Computed values

## the aqueous equilibrium [Mn(OH)3(H2O)3] ⇌ [Mn(OH)4(H2O)2]⁻ + H⁺
ωB97M-V/SMD//B3LYP-D4 with no outer waters and a literature proton hydration energy results
remark: this method missed its lab check; the method's mean absolute error on like measurements is 4.1 log units; a structure keeps a stray imaginary mode
acid dissociation constant (pKa) at 25 °C: 8.3
standard Gibbs free energy change for the reaction at 25 °C: 47.1 kJ mol⁻¹

## diamond cubic Si (space group Fd-3m, #227), Sc interstitial, N↑ − N↓ equivalent to 0 μB at q = +3 and 1 μB at q = +2
HSE06 results
remark: such energies were too low in their lab check
vertical emission energy for radiative capture of an electron by the defect in charge state +3: 0.97 eV
vertical photoionisation energy for electron release from charge state +2: 1.09 eV
E_em for hole capture at q = +2 (vertical, if radiative): 0.05 eV
vertical optical ionization energy, hole to the valence band, initial charge state +3: 0.17 eV

## wurtzite-type AlN with zinc substituted on 16.7% and silicon on 16.7% of the cation sites, (0001) film, -1% biaxial strain, one Al32Zn8Si8N48 SQS
r2SCAN+rVV10 results
ECN of Al: 3.9
mean bond distance of Al to its bonded neighbours: 1.872 angstrom
ECN of Zn: 3.9
mean bond distance of Zn to its bonded neighbours: 1.996 angstrom
ECN of Si: 3.9
mean bond distance of Si to its bonded neighbours: 1.761 angstrom

## the gas-phase dissociative electron attachment e⁻ + SiMe3(nBu) → SiMe3⁻ + nBu
ωB97M-V//ωB97X-D3(BJ) results
remark: not checked against measurements
0 K thermochemical threshold energy: 2.97 eV

## HfCl4 adsorbed on amorphous SiO2 with 4.1 OH per nm², coverage 0.69 per nm², intact
HSE06-D3//r2SCAN+rVV10 results
remark: the same calculation in r2SCAN+rVV10 missed its lab check; distant slab atoms move, so it may depend on the cell's size; one small patch, and a learned potential made the glass; the surface is metastable, as it has a lower form
electronic adsorption energy ΔE_ads, exothermic negative: -1.36 eV

## interstitial H in a stack of amorphous HfO2 between TiN(001) electrodes with 5.2 more O per nm², 3.2 Å inside the electrode from interface 1, 8.6×10¹³ per cm²
LAK results
remark: one site in one model; not checked against measurements
formation energy at the metal gate Fermi level, chemical potential from H2 molecules: 2.40 eV

## surface decomposition of AlH(CH3)I* to AlH(CH3)* + I* on the Al termination of Al3Ti(110)
rev-vdW-DF2 results
remark: this method puts whole depositions too far uphill
reaction energy for separately adsorbed reactants and products: 0.07 eV

## a-InGaZnO4 at a low density of 5.24 g/cm³, O atom (bonded to 1 In, 1 Ga and 1 Zn; 3.04 Å from the defect) at an O vacancy (charge +2; the missing O was bonded to 1 In, 1 Ga and 1 Zn; nearest metals In at 2.2 Å, Zn at 2.2 Å, Ga at 2.8 Å, Zn at 3.1 Å and In at 3.5 Å)
HSE06 on r2SCAN geometries results
remark: such values missed their lab check; a learned potential made the glass; includes a lasting rearrangement of the glass
¹⁷O NMR quadrupolar coupling parameter C_Q: 5.27 MHz